Q: What does RPBE//rev-vdW-DF2 give for the reaction NH3* + O* → NH2* + OH* on Al/Cu-terminated θ-CuAl2(101) (remark: the surface itself rearranges)?
A: The activation barrier from the separately adsorbed reactants is 0.76 eV.

Task: estimate the r²SCAN result for interstitial H at the As core of the perfect 60° dislocation in GaAs (No. 216) (Burgers vector 1/2⟨110⟩, line along ⟨110⟩, glide plane (111), core structure: glide set, with a 5/7 ring and a single period, one defect per 16.0 Å of line) (remark: not checked against measurements).
Answer: transition level above the bulk valence band (+1/-1, in the bulk) 0.70 eV

Task: estimate the r2SCAN+rVV10 on rev-vdW-DF2 geometries result for an ordered monolayer of the thiol C12H23F3S (R-SH → RS* + ½ H2, R = 12,12,12-trifluorododecyl) on bare Pt(111) (3.75 molecules per nm², 1 per cell) (remark: this kind of calculation missed its lab check; such changes were mostly too negative).
Answer: change in work function on coating -1.00 eV

Q: What does ωB97M-V/SMD//B3LYP-D4 give for the aqueous etch step in which H3PO4 plus H3O⁺ breaks the Si-O bond of Si(OH)3-OH (3 further explicit waters, etchant at 1 mol/L, its parts already together, associative path) (remark: this method missed its lab check)?
A: The gas-phase electronic part of the Gibbs energy barrier at 25 °C is -48.7 kJ/mol, the continuum solvation part of the Gibbs energy barrier at 25 °C is 24.5 kJ/mol, the zero-point part of the Gibbs energy barrier at 25 °C is 21.1 kJ/mol and the thermal enthalpy part of the Gibbs energy barrier at 25 °C is -4.5 kJ/mol.

Task: estimate the harmonic transition-state theory on RPBE//rev-vdW-DF2 result for NH3* → NH2* + H* on Ir(111) precovered with 1.9 hfac nm⁻² (1.61 nm² cell, hfac: hexafluoroacetylacetonate).
Answer: log10 of the forward rate constant in s⁻¹ (200 °C) -1.9, log10 of the forward rate constant in s⁻¹ (300 °C) 0.7 and log10 of the forward rate constant in s⁻¹ (400 °C) 2.6

Q: What does LAK on r2SCAN geometries give for a Ga atom (bonded to 6 O; to 5 O without the defect; 3.67 Å from the defect) at an O vacancy with one H 2.4 Å away (charge -1; as H on metal; the missing O was bonded to 3 Ga; the metals nearest to the vacant site are Ga at 1.4 Å, Zn at 2.0 Å, Ga at 2.3 Å, Zn at 3.0 Å and Ga at 3.2 Å) in amorphous indium gallium zinc oxide with an atomic ratio of In:Ga:Zn = 1:2:1 (remark: such values missed their lab check; a learned potential made the glass; metals trap two of the electrons, and in HSE06 such forms are almost never as stable as charge +1)?
A: The quadrupole coupling C_Q of ⁷¹Ga is 16.3 MHz.

Task: estimate the ωB97M-V/C-PCM//B3LYP-D4 result for the aqueous cleavage of the Hf-O bond of Hf(OH)3-OHf(OH)3 (a cluster model of HfO2) by H3PO4 (1 further explicit water, etchant at 1 mol/L, a path on which the metal first binds the new group) (remark: this method missed its lab check; includes the metal's uptake of water; the metal may hold too few waters; forms with a further bridge, which can be much lower, were left out).
Answer: Gibbs energy of the reactant complex relative to the separated reactants (25 °C) -52.5 kJ/mol, Gibbs energy of the first intermediate relative to the separated reactants (with the bond whole and a new group other than water on the metal, 25 °C) -114.3 kJ/mol, Gibbs energy of the second transition state relative to the separated reactants (H transfer, 25 °C) -79.2 kJ/mol, Gibbs energy of the second intermediate relative to the separated reactants (with the bond whole and a new group other than water on the metal, 25 °C) -108.8 kJ/mol, Gibbs energy of the third transition state relative to the separated reactants (Hf-O forms, 25 °C) -88.7 kJ/mol and Gibbs energy of the third intermediate relative to the separated reactants (with the bond whole and a new group other than water on the metal, 25 °C) -120.9 kJ/mol

Task: estimate the PBEsol result for randomly placed Re atoms on Ti sites in TiSi2 (No. 70) (2.9 per 100 lattice sites, or 9% of the Ti sites).
Answer: root-mean-square displacement of the atoms from their lattice sites 0.02 Å and largest principal strain against the perfect crystal at equal volume (in any cell, uncertain by up to 2 points) 0.2 %

Q: What does r2SCAN ΔSCF on r2SCAN+rVV10 geometries give for a Hf atom (bonded to 3 N and C, and to 2 O of the surface) of intact adsorbed HfCp(NMe2)3 on hydroxylated wurtzite ZnO(0001), with 5.6 bridging OH per nm² (coverage 0.92 per nm²) (remark: not checked against measurements; the slab has an unscreened polarization field; partly dissociated, with a bond stretched by over 18%; a bond of the surface opens; less sure for a transition metal in a compound)?
A: The core-level Hf 4f7/2 binding-energy shift (relative to Hf bonded to 3 N and 5 C in gaseous HfCp(NMe2)3) is -2.25 eV, the initial-state part of the Hf 4f7/2 shift (relative to Hf bonded to 3 N and 5 C in gaseous HfCp(NMe2)3) is -1.32 eV and the final-state (screening) part of the Hf 4f7/2 shift (relative to Hf bonded to 3 N and 5 C in gaseous HfCp(NMe2)3) is -0.93 eV.

Task: estimate the r2SCAN+rVV10 result for the etch step *OH + *OH → *O + H2O(g) (H2O forming from OH and a neighbouring OH; once the site has reacted with 2 HBr) on bare NiO(100) (1.38 nm² cell) (remark: not checked against measurements; includes a rearrangement after desorption; no Hubbard U; other bonds change too).
Answer: desorption energy of the gaseous product -0.10 eV

Q: What does r²SCAN give for an O atom (bonded to 3 Ga; 3.68 Å from the defect) at an O vacancy (charge +2; the missing O was bonded to 1 In and 2 Ga; nearest metals Ga at 2.2 Å, Ga at 2.4 Å, Ga at 2.8 Å, Ga at 2.8 Å and In at 2.9 Å) in amorphous In-Ga mixed oxide with a molar In-to-Ga ratio of 1:5 (remark: not checked against measurements; a learned potential made the glass; without the cell's charged background, about 0.2 eV higher per unit of positive charge; with the core hole its sign may differ)?
A: The initial-state O 1s binding-energy shift (relative to its element's mean in the defect-free film) is -0.14 eV and the initial-state O 1s binding-energy shift (relative to the same atom without the defect) is 0.14 eV.

Q: What does r2SCAN+rVV10 give for a loss peak (mostly the C-H stretch of CH3 bonded to N; the 3rd highest in wavenumber of 3 such) in the infrared difference spectrum (after less before, reacting groups only, field normal to the surface, 20 cm-1 line width) of the step NMe2* → MeN=CH2* + H* (earlier: NMe2 is adsorbed alone) on clean (0001) surface of ruthenium (1.0 nm² cell) (remark: not checked against measurements; the product may have lower forms)?
A: The infrared intensity lost (per cell, as that of one line of the same height) is 10 km/mol.

Task: estimate the optB88-vdW//rev-vdW-DF2 result for the surface reaction RuO3_ads → RuO2_ads + O_ads on RuAl(110), Al/Ru termination (remark: the same calculation in rev-vdW-DF2 missed its lab check; the barrier may be far too high, as the top wasn't joined to the reactant; no saddle, as the path falls straight to the products).
Answer: energy of the proposed path's top above the adsorbed reactant 0.35 eV and energy of the proposed path's top relative to the gas-phase reactant -5.10 eV

Q: What does PBEsol on rescaled r2SCAN geometries give for a free-standing 1.21 nm thick (010) film of PdSi (No. 62) (7 atomic layers)?
A: The density of states at the Fermi level is 0.356 states/(eV atom).

Task: estimate the HSE06//r2SCAN+rVV10 result for 11.2 Cl/nm² adsorbed on the initially bare 4H-SiC (11-20) surface (1.07 nm² cell) (remark: a rebuilt layer, which a real surface needn't reach; r2SCAN+rVV10 missed its lab check on level shifts).
Answer: highest occupied level of the slab's upper half (relative to vacuum) -5.86 eV and lowest unoccupied level of the slab's upper half (relative to vacuum) -4.24 eV

Task: estimate the r2SCAN+rVV10 with HSE06 band edges + a polaron self-interaction correction result for a Bi-on-Mg substitution in ordered Mg0.5Zn0.5Se (No. 115) (an ordered alloy, in the growth that favours it most, with chemical potentials relative to the elements of 0 eV for Bi and -2.22 eV for Mg) (remark: not checked against measurements).
Answer: formation energy with Fermi level at valence band top (charge 0) 1.59 eV

Q: What does HSE06 ΔSCF on r2SCAN+rVV10 geometries give for an N atom (in C9H17HfN2; bonded to 2 C and Hf, and to Hf of the surface; one of 2 alike) of the adsorbed product of the step HfCp(NMe2)3 → Hf(C5H5)(NMe2)2* + NMe2* on bare monoclinic HfO2(-111) (coverage 0.76 per nm²) (remark: not checked against measurements; the product may have lower forms)?
A: The core-level N 1s binding-energy shift (relative to N bonded to 2 C and Hf in gaseous HfCp(NMe2)3, a mean over 3 such atoms) is 0.52 eV.

Task: estimate the r2SCAN+rVV10 result for fluorinated anatase TiO2(001) with 4.7 terminal F per nm², after adsorption of 6.2 HF per nm² (1.28 nm² cell) (remark: a rebuilt layer, which a real surface needn't reach).
Answer: mean Bader charge before the modification (surface O bonded to 1 H of the added atoms) -1.21 e, mean Bader charge after the modification (surface O bonded to 1 H of the added atoms) -1.26 e, mean length of the intact back bonds to Ti before the modification (surface O bonded to 1 H of the added atoms) 1.960 Å and mean length of the intact back bonds to Ti after the modification (surface O bonded to 1 H of the added atoms) 2.143 Å

Task: estimate the DD-PBE0 on HSE06 geometries result for a complex of a N-on-O substitution and a Zr-on-Al substitution in sapphire (Al2O3) (charge -1, spin 1/2, about C1 symmetry, nucleus: Al with 6 O at 1.81 to 1.99 Å, 3.58 Å from the atom with the most spin).
Answer: quadrupole coupling eQVzz/h of ²⁷Al -4.49 MHz and net spin on the atom (in its Voronoi cell) 0.003 electrons

Q: What does HSE06 give for a complex of a F-on-O substitution and a La-on-Hf substitution in ordered Hf0.5Zr0.5O2 (No. 7) (polar orthorhombic phase, Hf and Zr in alternate (001) planes, charge -1, spin 1/2, on the O site with 1 Hf and 2 Zr at a mean 2.11 Å, about C1 symmetry, nucleus: Hf with 7 O at 2.05 to 2.25 Å, 3.21 Å from the atom with the most spin)?
A: The net spin on the atom (in its Voronoi cell) is 0.100 electrons, the net p spin on the atom (in its PAW sphere) is 0.002 electrons and the net d spin on the atom (in its PAW sphere) is 0.076 electrons.

Task: estimate the rev-vdW-DF2 on r2SCAN+rVV10 geometries result for Cs adatom on a free-standing 1T-HfSe2 monolayer containing a single top-layer Se vacancy (remark: not checked against measurements; may not be converged).
Answer: barrier to pass through the sheet from where it lands (from above) 5.36 eV and barrier to pass through the sheet from where it lands (from below) 5.30 eV

Task: estimate the RPBE result for WC (No. 187) (WC-type structure, in tension along [10-11], other stresses relaxed).
Answer: true tensile stress (at 13.8% tensile strain) 42.7 GPa and true tensile stress (at 15% tensile strain) 41.2 GPa

Task: estimate the rev-vdW-DF2//r2SCAN+rVV10 result for the etch step (*Si)SiF3 + F(g) → *Si• + SiF4(g) (F• breaking the last Si-Si back bond; once the site has reacted with 2 F2) on Si0.5Ge0.5(100)-(2×1), with one F on each dimer atom (at a site where one Si atom starts bonded to F at 1.56, F at 1.58, F at 1.59, Si at 2.34 Å, 1.22 nm² cell) (remark: r2SCAN+rVV10 missed its lab check on barriers; its electronic state is in doubt; no saddle was found; one random arrangement of the alloy; semilocal DFT tends to lower or remove radicals' barriers).
Answer: overall barrier (largest rise from any state to a later one, desorption included) 0.38 eV

Task: estimate the DD-PBE0 on HSE06 geometries result for Si on Hf's site next to Si on Hf's site in HfSiO4 (I41/amd) (charge -1, spin 1/2, about C1 symmetry, nucleus: Si with 4 O at 1.67 to 2.07 Å, part of the defect and with the most spin) (remark: this charge is never the stable one).
Answer: net spin on the atom (in its Voronoi cell) 0.579 electrons

Q: What does r²SCAN give for B on Al's site next to Y on Al's site in wurtzite AlN (P63mc) (charge +1, Cs symmetry, local vibrational mode: the 2nd highest of 2)?
A: The share of the mode's kinetic energy (on the defect's B) is 0.56, the share of the mode's kinetic energy (on an N 1.53 Å from the defect's B, the higher in share of 2 such) is 0.12, the share of the mode's kinetic energy (on an N 1.53 Å from the defect's B, the lower in share of 2 such) is 0.11, the share of the mode's kinetic energy (on an N 1.46 Å from the defect's B) is 0.03 and the angle of the motion from the c axis (for the defect's B) is 89 degrees.

Q: What does r²SCAN give for crystalline BAs (F-43m) containing 3.12 C_B impurities per hundred B sites (1.1×10²¹ cm⁻³) (periodic array of neutral dopants, at the undoped r2SCAN lattice, no spin-orbit coupling) (remark: not checked against measurements)?
A: The Fermi level above the conduction band edge (undoped host with as many electrons in rigid bands) is 0.301 eV and the density of states at the Fermi level (undoped host with as many electrons in rigid bands) is 6.7e+21 per eV per cm³.

Q: What does r²SCAN give for a Ga atom (bonded to 4 O; 2.86 Å from the defect) at an O vacancy holding one H (charge +1; as H on metal; the missing O was bonded to 2 Ga and 1 Zn; nearest metals Ga at 1.8 Å, Ga at 1.9 Å, Zn at 2.2 Å, Ga at 2.9 Å and Zn at 3.4 Å) in amorphous In-Ga-Zn oxide (In:Ga:Zn = 1:3:2) (remark: such values missed their lab check; a learned potential made the glass)?
A: The quadrupole coupling C_Q of ⁷¹Ga is 24.5 MHz and the field-gradient asymmetry η is 0.73.

Q: What does r2SCAN on r2SCAN+rVV10 geometries give for a C atom (bonded to 3 H and N; C-N 1.44 Å) of intact adsorbed HfCp(NMe2)3 on bare (111) surface of cubic bixbyite In2O3 (coverage 0.56 per nm²) (remark: at best metastable, as a reacted form is lower)?
A: The Bader charge of C (ground state) is 0.38 e, the Bader charge of C (with the core hole, counting its charge) is -0.75 e and the adsorbate's gain of Bader electrons with the core hole (which overstates the charge transfer) is 0.13.

Task: estimate the PBE0-D3(BJ)/SMD//B3LYP-D4 result for aqueous-phase Ge–H scission of GeH3-H by the NH2O⁻ ion (3 further explicit waters, etchant at 1 mol/L, direct path with no adduct) (remark: this method missed its lab check; the change with temperature is unreliable; a lower path may exist; ωB97M-V's barriers for Ge and SiGe are far above those from measured etch rates).
Answer: log10 of the Eyring rate per bond in s⁻¹ (80 °C, 1 mol/L of etchant) -6.4

Q: What does RPBE//r2SCAN+rVV10 give for the reaction I(g) → I(surface) on initially bare Ge(100), with buckled dimers (p(2×2)), after adsorbing 12.5 I per nm² (1.28 nm² cell) (remark: r2SCAN+rVV10 missed its lab check on metals; a lower structure may exist; a rebuilt layer, which a real surface needn't reach)?
A: The mean reaction energy (from zero up to this coverage) is -1.55 eV.

Q: What does RPBE//rev-vdW-DF2 give for cyclo[C(CH2CH3)(SiCl2)CHCHCHCH]* → cyclo[C(CH2CH3)(SiCl)CHCHCHCH]* + Cl* on the Ni/Si-terminated NiSi(010) surface (axes b < a < c) (remark: the saddle has no imaginary mode on a rigid slab; may include a sideways shift of the top layer, which this method favours)?
A: The activation barrier from the adsorbed reactant is 0.45 eV.

Task: estimate the HISS result for hydrogen interstitial defect in amorphous In-Si-Zn oxide of metal composition In:Si:Zn = 3:1:2 (mean over sites, Fermi level at the conduction band minimum, against ½H2) (remark: a learned potential made the glass; not checked against measurements).
Answer: formation energy (charge +1) -0.36 eV and formation energy (charge -1, counting only the hydride at -1) 0.52 eV